First-principles data

formula  space group  case  theory  lowest optical phonon at the zone centre (negative if imaginary) [cm⁻¹]
monoclinic MgCu2SiSeTe3  #8  +1.5% (001) biaxial strain  r2SCAN meta-GGA  53.08
MoB3  R-3m  +2.4% biaxial strain in the (0001) plane  r2SCAN meta-GGA  240.3